Calculated properties

1. amorphous SiO2 surface with an OH density of 4.1 nm⁻², reaction [CHO2]* + Mo(CO)6 → [CHO2]Mo(CO)5* + CO at a full inhibitor layer of HCOOH (bound by HCOOH + OH* → CHO2* + H2O; 4.1 per nm²), 1.45 nm² supercell, gas pressure 10 Pa: transition-state theory on optB88-vdW//r2SCAN+rVV10 (remark: not checked against measurements; one patch of a glass that a learned potential made; the slab has a lower form; with estimated vibrations) E_a for desorption of the gaseous product (Arrhenius, 250 °C) 0.16 eV, log10[k_des(product) (s⁻¹)] at 250 °C 12.0